Simulation summary

Within r2SCAN meta-GGA, a (100) slab of Ba₂PtZn₂ intermetallic [No. 12] (Ba termination above Zn) is found to have a work function of 2.36 eV.
Within r²SCAN+rVV10, the (100) surface of BaAg2VSe3S [P1] (ending in half a plane of Ba over Se) is found to have a work function of 3.40 eV.
Within r2SCAN meta-GGA, a (101) slab of LuCr₄Al₈ intermetallic [No. 139] (a half layer of Al termination above LuCr₂Al₂) is found to have a work function of 4.07 eV.
Within r2SCAN meta-GGA, the (101) surface of SrRhPt [Imma] (ending in Sr over RhPt2) is found to have a work function of 1.79 eV.
Within r2SCAN meta-GGA, a (114) slab of MnPt₄Zn₃ intermetallic [No. 139] (MnPt₄Zn₃ termination above MnPt₄Zn₃) is found to have a work function of 4.92 eV.
Within r2SCAN meta-GGA, a (100) slab of hafnium copper germanide (HfCuGe) [No. 62] (Hf termination above Cu) is found to have a work function of 3.09 eV.
Within r2SCAN meta-GGA, a (101) slab of scandium silver nitride (Sc₃AgN) [No. 140] (Sc termination above ScAg) is found to have a work function of 3.86 eV.
The (01-12) surface of Y3ScAl8 [R3m] (ending in YSc over 2 Al) was studied in r2SCAN meta-GGA, where its work function equals 3.44 eV.
Within r2SCAN meta-GGA, a (100) slab of DyMn₁₂ intermetallic [No. 119] (Mn termination above Mn and 4 Mn) is found to have a work function of 4.41 eV.
Within r2SCAN meta-GGA, a (110) slab of Pu₂Pt₂In intermetallic [No. 127] (2 In termination above Pu) is found to have a work function of 3.95 eV.
A (111) slab of As₇Ga₈N [No. 216] (3 Ga termination above 4 As) was studied in r2SCAN meta-GGA, where its work function equals 4.34 eV.
A (011) slab of ScNiRu intermetallic [No. 74] (a half layer of Ru termination above Sc) was studied in r2SCAN meta-GGA, where its work function equals 3.26 eV.
A (11-1) slab of barium nickel nitride (Ba₈Ni₆N₇) [No. 15] (Ni (out of BaNi) termination above a half layer of Ba, Ba (out of BaNi) and N) was studied in r2SCAN meta-GGA, where its work function equals 2.27 eV.
Within r2SCAN meta-GGA, the (001) surface of ScPdZn [Cmcm] (ending in ScPd over Zn) is found to have a work function of 3.50 eV.
A (001) slab of LaZn₂Al intermetallic [No. 63] (a half layer of Zn termination above Zn) was studied in r2SCAN meta-GGA, where its work function equals 3.77 eV.
A (110) slab of Ir₅Sn₇ intermetallic [No. 107] (IrSn₃ termination above 2 Ir) was studied in r2SCAN meta-GGA, where its work function equals 4.21 eV.